Relaxed structures from a DFT study of an N vacancy near the interface of SiO2 on the polar faces of GaN

They can include metastable forms and reference structures, such as a clean host or a free molecule. Learned potentials proposed many of the starting structures, and made any amorphous part.

A periodic cell (Ga79H6N74O73Si33, charge +3), relaxed in HSE06:
265
Lattice="11.4786 0 0 -0.4415 11.4701 0 0.483 -0.349 25.1699" pbc="T T T"
N 2.288 8.861 0.413
N 8.48 7.198 0.494
N 4.602 11.16 0.588
N 9.384 4.193 0.703
N 6.265 4.867 0.732
N 3.208 5.732 0.7
N 0.126 6.488 0.705
N 5.416 8.01 0.744
N 1.893 0.472 0.844
N 1.007 3.477 0.844
N 10.707 9.572 0.826
N 7.731 10.384 0.838
N 10.316 1.201 0.898
N 7.203 1.933 0.899
N 4.111 2.741 0.963
Ga 4.036 9.406 1.082
Ga 8.021 5.436 1.239
Ga 1.879 7.074 1.226
Ga 10.271 7.74 1.229
Ga 7.269 8.572 1.216
Ga 3.713 0.907 1.325
Ga 11.125 4.751 1.338
Ga 4.985 6.137 1.288
Ga 1.023 10.107 1.288
Ga 6.762 0.127 1.362
Ga 8.985 2.442 1.417
Ga 2.752 3.999 1.417
Ga 0.563 1.712 1.476
Ga 5.883 3.182 1.51
Ga 9.465 10.911 1.474
N 1.901 7.058 3.24
N 10.249 7.783 3.241
N 7.21 8.553 3.241
N 4.057 9.362 3.17
N 6.75 0.127 3.342
N 3.675 0.906 3.329
N 11.144 4.734 3.311
N 8.054 5.508 3.255
N 4.978 6.248 3.291
Ga 5.4 8.07 3.317
N 1.017 10.081 3.272
N 0.583 1.686 3.408
N 8.95 2.449 3.383
N 5.868 3.203 3.438
N 2.764 3.992 3.365
N 9.414 10.854 3.413
Ga 1.906 0.389 3.944
Ga 9.377 4.247 3.947
Ga 3.2 5.78 3.917
Ga 0.12 6.526 3.878
Ga 8.511 7.262 3.904
Ga 2.331 8.825 3.891
Ga 10.739 9.55 3.92
Ga 7.636 10.333 3.934
Ga 4.542 11.105 3.921
Ga 10.289 1.185 3.998
Ga 7.197 1.91 3.99
Ga 4.079 2.694 3.978
Ga 0.99 3.481 3.973
Ga 6.324 5.001 3.952
N 1.894 0.381 5.913
N 7.182 1.898 5.935
N 4.08 2.714 5.943
N 0.983 3.463 5.912
N 9.362 4.255 5.908
N 6.313 5.007 5.919
N 3.227 5.774 5.886
N 0.146 6.516 5.866
N 8.506 7.269 5.891
N 2.346 8.822 5.878
N 10.733 9.555 5.89
N 7.624 10.323 5.912
N 4.553 11.093 5.908
N 10.287 1.178 5.954
Ga 8.944 2.461 6.54
Ga 11.14 4.728 6.534
Ga 1.9 7.036 6.531
Ga 10.33 7.777 6.54
Ga 9.449 10.865 6.545
Ga 6.759 0.133 6.594
Ga 3.625 0.945 6.561
Ga 0.589 1.678 6.569
Ga 5.876 3.162 6.559
Ga 2.705 3.96 6.564
Ga 8.064 5.5 6.621
Ga 0.963 10.107 6.588
Ga 4.889 5.889 6.735
Ga 7.576 8.651 6.735
Ga 3.829 9.58 6.722
N 1.925 7.046 8.444
N 6.762 0.137 8.534
N 3.646 0.897 8.503
N 0.611 1.665 8.518
N 8.92 2.451 8.461
N 5.843 3.234 8.497
N 2.716 4.012 8.495
N 11.14 4.712 8.471
N 10.255 7.797 8.486
N 9.43 10.805 8.487
N 8.028 5.508 8.567
N 4.982 6.263 8.566
N 7.205 8.559 8.566
N 4.12 9.32 8.558
N 1.015 10.088 8.555
Ga 10.273 1.176 9.029
Ga 0.147 6.51 9.024
Ga 4.049 2.729 9.086
Ga 9.38 4.21 9.148
Ga 7.171 1.955 9.154
Ga 0.965 3.452 9.213
Ga 3.171 5.763 9.235
Ga 5.457 8.028 9.234
Ga 2.299 8.781 9.204
Ga 10.741 9.54 9.241
Ga 7.683 10.381 9.225
Ga 4.554 11.167 9.189
Ga 1.905 0.401 9.261
Ga 6.289 4.96 9.303
Ga 8.535 7.253 9.259
N 10.233 1.18 10.892
N 0.22 6.523 10.878
N 3.988 2.76 10.955
N 7.121 1.96 11.086
N 9.355 4.206 11.072
N 3.219 5.765 11.129
N 2.379 8.801 11.119
N 7.744 10.373 11.139
N 4.532 11.154 11.133
N 0.89 3.428 11.216
N 8.509 7.269 11.196
N 5.479 8.057 11.212
N 1.932 0.412 11.291
N 6.215 4.953 11.273
N 10.788 9.484 11.259
Ga 4.128 9.349 11.535
Ga 11.1 4.845 11.632
Ga 6.805 0.172 11.741
Ga 0.425 1.568 11.74
Ga 8.925 2.415 11.677
Ga 10.352 7.587 11.724
Ga 9.545 10.915 11.712
Ga 3.748 1.06 11.789
Ga 5.714 3.113 11.765
Ga 2.708 3.987 11.815
Ga 8.023 5.444 11.805
Ga 1.883 6.999 11.824
Ga 7.27 8.62 11.912
Ga 4.909 6.266 11.992
Ga 1.09 10.045 11.953
O 10.605 6.062 13.056
O 10.979 0.357 13.177
O 4.875 2.042 13.209
H 2.728 3.907 13.338
H 1.642 6.933 13.329
O 8.93 1.965 13.42
O 6.185 11.269 13.453
O 8.188 5.291 13.576
O 7.394 8.923 13.689
O 1.487 9.775 13.673
O 4.789 6.41 13.79
Si 9.827 0.929 14.264
Si 9.602 5.576 14.273
Si 7.075 10.342 14.422
O 8.516 11.098 14.698
Si 4.955 2.42 14.834
O 6.053 3.629 14.875
O 10.168 4.236 14.934
O 3.124 8.056 14.918
Si 2.388 9.492 14.972
O 3.574 10.609 14.96
Si 3.916 6.665 15.138
O 3.499 2.897 15.325
O 2.822 5.458 15.291
O 9.621 6.818 15.294
O 10.577 1.679 15.466
O 5.433 1.183 15.732
O 0.983 3.485 15.681
O 6.12 10.241 15.729
Si 10.897 3.203 15.943
Si 2.489 4.011 15.935
O 7.368 5.833 16.03
Si 4.746 11.068 15.991
Si 6.772 4.31 16.173
O 1.529 9.598 16.313
O 4.771 6.772 16.54
Si 8.511 6.935 16.458
O 7.9 3.294 16.704
O 8.187 8.512 16.67
O 10.491 9.86 16.85
O 5.611 4.436 17.296
O 10.341 3.355 17.466
O 2.625 4.118 17.512
Si 0.479 9.593 17.514
Si 9.022 9.64 17.501
O 4.234 10.807 17.494
O 8.109 10.96 17.686
Si 5.259 5.923 17.862
O 9.105 6.454 17.878
Si 8.814 3.196 18.049
O 0.53 8.159 18.284
O 0.874 10.789 18.547
O 6.592 6.414 18.687
O 8.576 1.809 18.817
Si 2.738 4.862 18.921
O 4.054 5.811 18.923
Si 4.882 -0.182 19.026
Si 8.009 0.311 18.99
O 9.395 9.199 19.021
O 8.346 4.347 19.099
Si 8.121 5.951 19.065
O 6.421 0.269 19.15
O 1.447 5.793 19.203
O 3.99 1.146 19.3
Si 0.986 7.294 19.575
O 2.889 3.648 19.953
O 4.034 10.036 20.002
Si 1.183 -0.146 20.073
O 2.26 8.035 20.236
O 1.636 1.391 20.297
Si 3.11 2.094 20.28
O 8.149 11.082 20.34
Si 9.427 10.106 20.366
O 8.585 6.608 20.46
O 10.696 11.087 20.535
O 11.225 7.151 20.635
Si 2.867 9.367 20.911
O 1.688 10.459 21.053
Si 9.76 7.371 21.262
O 9.44 8.945 21.484
O 3.931 2.207 21.675
O 5.357 0.062 22.302
O 3.242 8.925 22.452
Si 4.82 1.489 22.78
O 9.671 6.758 22.802
O 4.94 4.483 23.506
O 2.332 5.056 23.54
O 1.101 7.659 23.516
O 5.706 8.985 23.517
O 6.036 2.233 23.575
O 9.76 2.229 23.64
O 11.072 4.583 23.553
O 8.376 4.444 23.651
O 6.975 6.568 23.671
Si 2.268 8.715 23.733
Ga 5.631 10.75 23.729
O 7.818 -0.236 23.797
O 1.128 1.212 23.756
O 4.29 6.913 23.826
O 9.937 10.641 23.842
Ga 6.62 3.982 23.916
Ga 0.763 5.904 23.881
Si 8.544 7.031 23.908
O 8.308 8.624 23.876
O 1.63 10.209 23.876
O 3.716 1.02 23.952
Si 9.798 3.771 24.039
Ga 10.861 0.896 24.067
Si 3.779 5.382 24.057
Si 5.744 7.553 24.099
Si 2.318 0.286 24.243
Si 8.465 10.172 24.224
H 7.66 1.554 25.043
H 1.498 3.069 24.991
H 11.133 9.347 24.98
H 4.68 2.408 25.117

A periodic cell (Ga79H6N74O73Si33, charge +2, net moment 1 μB), relaxed in HSE06:
265
Lattice="11.4786 0 0 -0.4415 11.4701 0 0.483 -0.349 25.1699" pbc="T T T"
N 2.293 8.859 0.426
N 8.47 7.203 0.501
N 4.598 11.143 0.597
N 9.383 4.192 0.707
N 6.257 4.876 0.742
N 3.214 5.737 0.709
N 0.121 6.488 0.714
N 5.413 8.015 0.712
N 1.891 0.47 0.85
N 10.707 9.571 0.831
N 7.726 10.374 0.848
N 10.314 1.199 0.906
N 7.199 1.934 0.903
N 1.008 3.477 0.851
N 4.11 2.735 0.968
Ga 4.05 9.384 1.126
Ga 1.877 7.072 1.243
Ga 10.263 7.741 1.241
Ga 7.238 8.564 1.25
Ga 3.715 0.899 1.338
Ga 8.018 5.437 1.25
Ga 4.99 6.17 1.312
Ga 1.025 10.103 1.302
Ga 6.759 0.125 1.372
Ga 8.981 2.441 1.428
Ga 2.757 4 1.427
Ga 11.124 4.749 1.35
Ga 0.563 1.711 1.488
Ga 5.88 3.187 1.519
Ga 9.461 10.905 1.486
N 1.898 7.056 3.245
N 10.246 7.783 3.245
N 4.066 9.35 3.189
N 6.749 0.128 3.345
N 3.676 0.9 3.332
N 11.144 4.732 3.317
N 8.054 5.506 3.256
N 4.978 6.253 3.302
N 7.202 8.55 3.258
N 1.019 10.077 3.277
N 0.582 1.684 3.416
N 8.95 2.446 3.388
N 5.866 3.203 3.441
N 2.765 3.989 3.369
N 9.415 10.852 3.418
Ga 5.402 8.068 3.519
Ga 3.199 5.778 3.932
Ga 0.115 6.526 3.891
Ga 8.51 7.26 3.92
Ga 2.332 8.82 3.911
Ga 10.74 9.548 3.935
Ga 4.544 11.102 3.941
Ga 1.907 0.385 3.955
Ga 10.289 1.181 4.012
Ga 7.193 1.911 4
Ga 4.08 2.689 3.992
Ga 0.993 3.48 3.986
Ga 9.376 4.246 3.955
Ga 6.323 5.001 3.966
Ga 7.636 10.335 3.952
N 1.896 0.379 5.915
N 7.175 1.911 5.94
N 4.078 2.697 5.948
N 0.992 3.465 5.92
N 9.363 4.252 5.911
N 6.304 5.018 5.923
N 3.23 5.774 5.89
N 0.13 6.521 5.871
N 8.492 7.276 5.895
N 2.36 8.819 5.884
N 10.746 9.554 5.895
N 7.624 10.319 5.918
N 4.554 11.077 5.915
N 10.284 1.168 5.963
Ga 8.941 2.456 6.54
Ga 11.143 4.729 6.534
Ga 1.896 7.036 6.52
Ga 10.296 7.788 6.543
Ga 9.436 10.837 6.549
Ga 6.757 0.136 6.584
Ga 3.637 0.909 6.562
Ga 0.593 1.674 6.568
Ga 5.861 3.192 6.561
Ga 2.73 3.972 6.564
Ga 8.059 5.503 6.611
Ga 3.998 9.416 6.649
Ga 0.997 10.094 6.586
Ga 4.934 6.091 6.668
Ga 7.37 8.598 6.665
N 1.925 7.043 8.437
N 6.763 0.135 8.527
N 3.645 0.895 8.504
N 0.61 1.663 8.518
N 8.92 2.45 8.461
N 5.843 3.231 8.499
N 2.717 4.009 8.495
N 11.14 4.711 8.471
N 10.257 7.795 8.488
N 9.432 10.804 8.49
N 8.029 5.507 8.561
N 4.984 6.268 8.559
N 7.198 8.555 8.557
N 4.126 9.312 8.555
N 1.016 10.087 8.553
Ga 10.272 1.173 9.021
Ga 0.151 6.512 9.014
Ga 7.167 1.95 9.143
Ga 4.049 2.726 9.076
Ga 9.376 4.212 9.139
Ga 1.907 0.396 9.248
Ga 0.969 3.452 9.202
Ga 3.186 5.763 9.21
Ga 8.526 7.263 9.234
Ga 5.457 8.025 9.235
Ga 2.314 8.785 9.175
Ga 10.745 9.539 9.228
Ga 7.68 10.364 9.2
Ga 4.55 11.149 9.16
Ga 6.278 4.966 9.278
N 10.233 1.18 10.888
N 3.987 2.758 10.95
N 0.22 6.52 10.871
N 7.122 1.956 11.08
N 9.354 4.205 11.067
N 3.222 5.764 11.114
N 2.377 8.799 11.103
N 7.743 10.369 11.125
N 4.533 11.15 11.118
N 0.891 3.426 11.211
N 8.508 7.269 11.185
N 5.48 8.054 11.223
N 1.931 0.408 11.286
N 6.215 4.953 11.262
N 10.789 9.482 11.253
Ga 4.127 9.345 11.513
Ga 11.1 4.843 11.619
Ga 6.803 0.165 11.72
Ga 0.428 1.567 11.723
Ga 8.924 2.413 11.667
Ga 5.715 3.113 11.747
Ga 10.35 7.588 11.701
Ga 9.543 10.911 11.695
Ga 3.748 1.054 11.766
Ga 2.71 3.99 11.802
Ga 8.021 5.445 11.789
Ga 1.887 6.998 11.803
Ga 7.271 8.619 11.902
Ga 1.093 10.038 11.938
Ga 4.909 6.264 11.98
O 10.611 6.056 13.051
O 10.973 0.349 13.173
O 4.875 2.046 13.205
H 2.728 3.918 13.327
H 1.655 6.934 13.311
O 6.635 -0.184 13.443
O 8.938 1.978 13.418
O 8.186 5.298 13.566
O 7.399 8.936 13.682
O 1.489 9.772 13.666
O 4.788 6.395 13.787
Si 9.828 0.932 14.253
Si 9.602 5.577 14.259
Si 7.076 10.354 14.41
O 8.511 11.112 14.709
Si 4.953 2.421 14.822
O 6.053 3.629 14.877
O 10.16 4.243 14.942
O 3.136 8.06 14.918
Si 2.387 9.49 14.963
O 3.565 10.615 14.965
Si 3.92 6.664 15.131
O 3.5 2.903 15.325
O 2.818 5.466 15.3
O 9.619 6.82 15.286
O 10.582 1.681 15.459
O 5.426 1.188 15.731
O 0.981 3.491 15.682
O 6.117 10.246 15.718
Si 10.895 3.204 15.938
Si 2.488 4.014 15.932
O 7.37 5.831 16.031
Si 4.745 11.072 15.986
Si 6.773 4.307 16.171
O 1.526 9.584 16.307
O 4.777 6.769 16.537
Si 8.513 6.934 16.451
O 7.9 3.29 16.705
O 8.187 8.51 16.669
O 10.492 9.858 16.853
O 5.617 4.434 17.299
O 10.343 3.35 17.465
O 2.623 4.116 17.512
Si 0.483 9.588 17.511
Si 9.021 9.638 17.499
O 4.242 10.806 17.494
O 8.11 10.959 17.687
Si 5.264 5.923 17.857
O 9.109 6.453 17.872
Si 8.816 3.194 18.047
O 0.53 8.159 18.291
O 0.884 10.787 18.54
O 6.597 6.415 18.686
O 8.575 1.809 18.819
Si 2.742 4.86 18.92
O 4.058 5.811 18.919
Si 4.885 -0.185 19.026
Si 8.012 0.31 18.992
O 9.389 9.195 19.019
O 8.351 4.348 19.096
Si 8.126 5.953 19.061
O 6.424 0.265 19.155
O 1.453 5.792 19.207
O 3.995 1.145 19.297
Si 0.988 7.293 19.581
O 2.898 3.647 19.953
O 4.034 10.035 20.003
Si 1.188 -0.146 20.066
O 2.263 8.036 20.239
O 1.641 1.391 20.288
Si 3.118 2.092 20.282
O 8.154 11.082 20.34
Si 9.431 10.103 20.364
O 8.591 6.609 20.455
O 10.699 11.087 20.519
O 11.227 7.144 20.639
Si 2.869 9.367 20.92
O 1.689 10.459 21.05
Si 9.763 7.366 21.272
O 9.453 8.944 21.481
O 3.939 2.199 21.674
O 5.356 0.058 22.319
O 3.241 8.927 22.457
Si 4.823 1.486 22.791
O 9.664 6.757 22.807
O 4.936 4.487 23.508
O 1.113 7.653 23.52
O 5.719 8.974 23.462
O 6.035 2.24 23.578
O 9.769 2.23 23.638
O 11.067 4.589 23.555
O 2.332 5.049 23.555
O 8.372 4.434 23.653
O 6.976 6.566 23.66
Ga 5.621 10.728 23.746
O 7.807 -0.241 23.813
O 1.126 1.202 23.756
O 4.283 6.915 23.818
Si 2.279 8.709 23.751
O 9.927 10.645 23.846
Ga 6.614 3.991 23.935
Ga 0.766 5.901 23.902
Si 8.538 7.037 23.918
O 8.311 8.627 23.866
O 1.639 10.205 23.88
O 3.709 1.025 23.954
Si 9.797 3.771 24.047
Ga 10.858 0.894 24.085
Si 3.78 5.385 24.071
Si 5.742 7.556 24.087
Si 8.458 10.169 24.239
Si 2.317 0.282 24.253
H 7.655 1.554 25.048
H 1.5 3.069 24.999
H 11.134 9.346 24.986
H 4.678 2.402 25.123

A periodic cell (Ga79H6N74O73Si33, charge +1), relaxed in HSE06:
265
Lattice="11.4786 0 0 -0.4415 11.4701 0 0.483 -0.349 25.1699" pbc="T T T"
N 2.299 8.861 0.44
N 8.461 7.213 0.511
N 4.595 11.135 0.611
N 9.381 4.196 0.711
N 3.219 5.744 0.723
N 0.118 6.493 0.723
N 5.411 8.021 0.703
N 6.249 4.889 0.752
N 10.708 9.575 0.836
N 1.891 0.472 0.857
N 10.312 1.201 0.914
N 7.196 1.939 0.909
N 1.009 3.48 0.858
N 7.721 10.368 0.858
N 4.109 2.735 0.975
Ga 4.062 9.372 1.177
Ga 8.014 5.443 1.262
Ga 4.993 6.199 1.347
Ga 1.877 7.075 1.261
Ga 10.256 7.747 1.254
Ga 7.213 8.562 1.293
Ga 1.027 10.102 1.315
Ga 6.758 0.128 1.386
Ga 3.716 0.898 1.353
Ga 8.978 2.444 1.439
Ga 2.76 4.005 1.438
Ga 11.123 4.752 1.363
Ga 0.562 1.714 1.5
Ga 5.877 3.196 1.529
Ga 9.457 10.904 1.497
N 10.242 7.786 3.249
N 4.078 9.34 3.213
N 6.749 0.132 3.35
N 3.678 0.899 3.338
N 11.144 4.734 3.323
N 8.054 5.508 3.259
N 4.98 6.266 3.318
N 1.895 7.057 3.251
N 7.19 8.55 3.278
N 1.021 10.078 3.283
N 0.582 1.686 3.423
N 8.949 2.448 3.393
N 5.864 3.208 3.445
N 2.766 3.991 3.375
N 9.414 10.853 3.424
Ga 5.403 8.069 3.728
Ga 3.201 5.781 3.948
Ga 0.113 6.531 3.901
Ga 8.505 7.264 3.936
Ga 2.337 8.821 3.929
Ga 10.741 9.549 3.946
Ga 1.909 0.386 3.964
Ga 10.287 1.181 4.024
Ga 7.19 1.915 4.009
Ga 4.08 2.689 4.003
Ga 0.995 3.483 3.996
Ga 9.374 4.249 3.962
Ga 6.32 5.007 3.98
Ga 7.634 10.335 3.969
Ga 4.545 11.098 3.96
N 1.897 0.379 5.917
N 7.169 1.925 5.945
N 0.998 3.469 5.927
N 9.363 4.254 5.913
N 6.293 5.037 5.927
N 3.24 5.783 5.895
N 0.118 6.529 5.875
N 8.473 7.288 5.9
N 2.38 8.82 5.89
N 10.754 9.556 5.899
N 7.618 10.311 5.926
N 4.556 11.06 5.922
N 10.281 1.163 5.97
N 4.078 2.69 5.953
Ga 8.938 2.457 6.538
Ga 11.144 4.734 6.532
Ga 1.896 7.04 6.51
Ga 10.265 7.798 6.541
Ga 9.42 10.818 6.548
Ga 6.754 0.137 6.573
Ga 3.65 0.884 6.559
Ga 0.595 1.674 6.566
Ga 5.852 3.223 6.559
Ga 2.75 3.991 6.56
Ga 8.052 5.512 6.601
Ga 4.974 6.272 6.605
Ga 7.187 8.555 6.599
Ga 4.14 9.283 6.581
Ga 1.024 10.083 6.579
N 1.924 7.043 8.43
N 6.763 0.138 8.521
N 3.645 0.895 8.502
N 0.609 1.665 8.518
N 8.92 2.453 8.461
N 5.843 3.233 8.498
N 2.718 4.01 8.493
N 11.139 4.713 8.47
N 4.987 6.279 8.542
N 10.256 7.796 8.487
N 7.187 8.554 8.539
N 4.135 9.304 8.54
N 1.018 10.087 8.548
N 9.433 10.805 8.49
N 8.029 5.508 8.555
Ga 10.269 1.171 9.011
Ga 0.152 6.517 9.002
Ga 7.164 1.95 9.131
Ga 4.049 2.725 9.063
Ga 9.372 4.217 9.13
Ga 2.331 8.79 9.145
Ga 4.548 11.131 9.129
Ga 1.907 0.393 9.232
Ga 0.972 3.456 9.189
Ga 3.202 5.769 9.184
Ga 8.513 7.277 9.207
Ga 5.458 8.025 9.234
Ga 10.748 9.54 9.212
Ga 7.674 10.348 9.172
Ga 6.267 4.979 9.251
N 10.232 1.182 10.883
N 3.985 2.757 10.941
N 0.219 6.521 10.863
N 7.121 1.956 11.073
N 9.353 4.206 11.062
N 3.225 5.765 11.098
N 2.376 8.8 11.085
N 7.741 10.367 11.11
N 4.532 11.148 11.102
N 0.893 3.428 11.204
N 8.505 7.271 11.172
N 5.481 8.053 11.231
N 10.79 9.484 11.244
N 1.929 0.406 11.278
N 6.213 4.955 11.251
Ga 4.125 9.344 11.489
Ga 11.1 4.843 11.605
Ga 6.799 0.161 11.697
Ga 3.747 1.049 11.739
Ga 0.43 1.569 11.703
Ga 8.921 2.414 11.656
Ga 5.715 3.116 11.727
Ga 10.346 7.591 11.676
Ga 9.539 10.909 11.676
Ga 2.712 3.995 11.786
Ga 8.018 5.448 11.772
Ga 1.89 7 11.781
Ga 7.271 8.621 11.89
Ga 1.095 10.034 11.92
Ga 4.908 6.264 11.968
O 10.616 6.051 13.047
O 10.964 0.34 13.168
O 4.875 2.051 13.199
H 2.727 3.93 13.314
H 1.666 6.937 13.293
O 6.64 -0.17 13.431
O 8.944 1.989 13.413
O 8.184 5.305 13.556
O 7.404 8.947 13.674
O 1.489 9.768 13.657
O 4.786 6.385 13.784
Si 9.827 0.934 14.241
Si 9.601 5.579 14.245
Si 7.074 10.364 14.396
O 8.503 11.124 14.718
Si 4.95 2.422 14.809
O 6.052 3.628 14.877
O 10.149 4.248 14.949
O 3.143 8.062 14.92
Si 2.384 9.486 14.953
O 3.555 10.619 14.97
Si 3.922 6.662 15.123
O 3.5 2.907 15.322
O 2.814 5.472 15.307
O 9.616 6.82 15.279
O 10.584 1.682 15.451
O 5.418 1.191 15.728
O 0.977 3.497 15.68
O 6.113 10.25 15.705
Si 10.891 3.204 15.93
Si 2.486 4.016 15.927
O 7.369 5.826 16.032
Si 4.742 11.074 15.98
Si 6.773 4.302 16.169
O 1.519 9.57 16.299
Si 8.514 6.93 16.445
O 4.78 6.766 16.533
O 7.898 3.285 16.705
O 8.184 8.505 16.669
O 10.491 9.854 16.857
O 5.62 4.431 17.302
O 10.343 3.343 17.462
O 2.62 4.112 17.509
Si 0.483 9.582 17.509
Si 9.017 9.634 17.497
O 4.249 10.803 17.492
O 8.106 10.956 17.687
Si 5.267 5.921 17.853
O 9.111 6.451 17.867
Si 8.817 3.191 18.045
O 0.529 8.157 18.298
O 0.892 10.784 18.532
O 6.598 6.412 18.685
O 8.575 1.807 18.819
Si 2.744 4.856 18.917
O 4.06 5.808 18.915
Si 4.885 -0.189 19.026
Si 8.012 0.307 18.993
O 9.38 9.19 19.017
O 8.355 4.346 19.093
Si 8.13 5.952 19.059
O 6.425 0.261 19.16
O 1.456 5.79 19.208
O 3.997 1.143 19.291
Si 0.989 7.289 19.588
O 2.902 3.642 19.949
O 4.031 10.033 20.004
Si 1.192 -0.15 20.059
O 2.265 8.033 20.242
O 1.646 1.387 20.282
Si 3.123 2.087 20.283
O 8.157 11.079 20.34
Si 9.433 10.098 20.362
O 8.597 6.608 20.452
O 10.7 11.085 20.501
O 11.228 7.136 20.645
Si 2.87 9.364 20.928
O 1.686 10.454 21.046
Si 9.764 7.361 21.282
O 9.464 8.942 21.477
O 3.946 2.191 21.671
O 5.354 0.053 22.339
O 3.242 8.925 22.46
Si 4.825 1.486 22.802
O 9.654 6.758 22.814
O 5.723 8.971 23.442
O 4.933 4.496 23.51
O 1.125 7.653 23.527
O 6.033 2.25 23.579
O 9.781 2.237 23.635
O 11.062 4.6 23.557
O 2.333 5.049 23.571
O 8.368 4.429 23.656
O 6.974 6.57 23.663
O 7.797 -0.241 23.828
O 1.123 1.193 23.756
O 4.276 6.922 23.821
Si 2.292 8.706 23.769
Ga 5.611 10.718 23.773
Ga 0.768 5.903 23.923
Si 8.531 7.049 23.932
O 8.313 8.636 23.855
O 1.655 10.205 23.883
O 9.916 10.652 23.85
O 3.704 1.037 23.958
Ga 6.608 4.004 23.956
Ga 10.857 0.897 24.101
Si 9.796 3.776 24.054
Si 3.781 5.392 24.09
Si 5.739 7.563 24.092
Si 2.318 0.283 24.264
Si 8.45 10.171 24.255
H 1.502 3.074 25.006
H 11.135 9.349 24.991
H 7.651 1.557 25.054
H 4.673 2.401 25.13
